{"compound": "As2 Pd1 U1", "space_group": "P4/nmm, no. 129", "method": "mBEEF", "remark": "doubtful: it includes the strain energy of another functional's geometry", "ΔEf [eV per atom]": -0.6}
{"compound": "Co1 Pd5 Pt2", "space_group": "I4/mmm, no. 139", "system": "spin-polarized, FM", "method": "PBEsol", "electronic DOS in a window of about ±0.4 eV centered on the Fermi energy [states/eV per atom]": 1.440, "spin polarization near the Fermi level [%]": -30.31, "largest single-site spin moment (m_max) [μB]": 2.109}
{"compound": "Ag1 Cd1 Cs1 Te2", "space_group": "I-4m2, no. 119", "method": "mBJ", "threshold energy for strong absorption (10 per micrometer) [eV]": 3.010, "reflectance at 589 nm [%]": 21.82, "n(589 nm)": 2.748, "extinction coefficient at 589 nm": 0.105, "n(193 nm)": 1.262, "extinction coefficient at 193 nm": 2.021}
{"compound": "Bi1 O4 Sc7 Se8", "space_group": "I4mm, no. 107", "method": "SevenNet-l3i5 (machine-learned potential)", "lowest optical phonon frequency at Γ (imaginary shown as negative) [cm^-1]": -35.31}
{"compound": "Cs3ScF6", "space_group": "Fm-3m", "method": "PBEsol+U", "average electron effective mass [m_0]": 0.46}
{"compound": "Ba1 Ga4 O7", "space_group": "Pmn2_1, no. 31", "system": "-0.5% (001) biaxial strain", "method": "DD-r2SCANH", "calculated energy gap [eV]": 6.1}
{"compound": "B2 Co1 Fe2", "space_group": "P4/mbm, no. 127", "method": "SevenNet-0 (machine-learned potential)", "remark": "doubtful: it relaxed to a cell whose proportions differ from the given one's by over 8%", "isotropic shear modulus μ (Hill approximation) [GPa]": 108.0, "isotropic Young's modulus in the Voigt–Reuss–Hill (VRH) scheme [GPa]": 283.9, "elastic stiffness c11 [GPa]": 398.5, "elastic stiffness c12 [GPa]": 221.5, "elastic stiffness c13 [GPa]": 194.6, "elastic stiffness c33 [GPa]": 309.6}
{"compound": "C5H5Br2N", "space_group": "Pca2_1, no. 29", "system": "at 3 GPa", "method": "vdW-DF3-opt2", "calculated energy gap [eV]": 2.0}
{"compound": "CaCdNb4O12", "space_group": "C2/m", "method": "HSE06", "shortest Nb–neighbor distance in the first coordination shell [angstrom]": 1.960, "maximum first-shell bond length around niobium [angstrom]": 1.991}
{"compound": "In5 Sc1 Ti4", "space_group": "P4/mmm, no. 123", "method": "r2SCAN", "total magnetic moment per atom [μB per atom]": 0.0}
{"compound": "Nb11 Ti1", "space_group": "Immm, no. 71", "system": "at 8 GPa", "method": "BLYP", "calculated energy gap [eV]": 0.0}
{"compound": "Pd1 Si2 V2", "space_group": "P4/mbm, no. 127", "system": "-0.75% (001) biaxial strain", "method": "MGGAC", "calculated energy gap [eV]": 0.0}
{"compound": "B4 Sc1 Zr1", "space_group": "P6/mmm, no. 191", "method": "r2SCAN", "calculated energy gap [eV]": 0.0}
{"compound": "C7H5Br2NO2", "space_group": "P-1, no. 2", "system": "[001] axis strained uniaxially by +3%", "method": "r2SCAN+D3(BJ)", "calculated direct band gap [eV]": 2.980}
{"compound": "Pd1 Pt2 Ta3", "space_group": "P4/mmm, no. 123", "method": "rVV10", "remark": "doubtful: it includes the strain energy of another functional's geometry", "ΔEf [eV per atom]": -0.4}
{"compound": "Pt2B", "space_group": "Pnnm", "method": "PET-OMat-S (machine-learned potential)", "compression modulus [GPa]": 226}
{"compound": "Co1 Fe9 Mn1 Pt1", "space_group": "P4mm, no. 99", "method": "PBEsol+DMFT", "highest long-lived on-site d-electron moment in the paramagnetic (PM) phase [μB]": 2.995, "largest instantaneous d-shell magnetic moment [μB]": 3.331}
{"compound": "Sb2 Sc4 Se1 Sn1", "space_group": "I-42m, no. 121", "method": "SCAN", "calculated direct band gap [eV]": 0.786}
{"compound": "Al1 Mn5 Si2", "space_group": "I4/mmm, no. 139", "method": "PBEsol", "ΔEf [eV per atom]": -0.3}
{"compound": "C1 N1 Nb2 Zr2", "space_group": "P3m1, no. 156", "method": "PBEsol", "volume [A^3/atom]": 15}
{"compound": "Ce4 Ge1 In2 Pt3", "space_group": "Amm2, no. 38", "method": "PET-OMat-S (machine-learned potential)", "compression modulus [GPa]": 85}
{"compound": "Ag1 Lu1 O2", "space_group": "P6_3/mmc, no. 194", "method": "PET-MAD-S 1.6 (machine-learned potential)", "elastic stiffness c44 [GPa]": 8.61, "Poisson's ratio νH in the Hill approximation": 0.375}
{"compound": "Sn7SSe5Te", "space_group": "R3m", "system": "on the lattice of Pb7SSe5Te", "method": "HSE06", "calculated direct band gap [eV]": 0.504}
{"compound": "Rb1 Rh1 Se2", "space_group": "R-3m, no. 166", "method": "PET-OMat-S (machine-learned potential)", "volume [A^3/atom]": 25}